First-principles data

At the HSE06 level, NaLa2O3H [Immm] shows a theoretical band gap of 3.65 eV. At the LDA level, KGdSSe [R3m, rhombohedral] shows a theoretical band gap of 1.28 eV.